First-principles data

At the r²SCAN+U level, ZnCo3Fe8O16 [P-4m2] shows an atomic volume of 10.8 Å³ per atom.